Computed values

According to DFT (r2SCAN), TaRh2Cu (#123) has a DOS(E_F) (with SOC) of 0.14 per eV per atom and a cohesive energy including spin-orbit coupling of 5.98 eV/atom.

At the r²SCAN+rVV10 level, C24H34O6 (C2) shows a 2p orbital population per C atom (occupied states) of 2.8, a normalized first moment of the occupied C 2p projected density of states about the VBM of -5.37 eV, a 1s orbital population per H atom (occupied states) of 0.7, a normalized first moment of the occupied H 1s projected density of states about the VBM of -5.58 eV, a 2p orbital population per O atom (occupied states) of 4.2 and a normalized first moment of the occupied O 2p projected density of states about the VBM of -4.58 eV.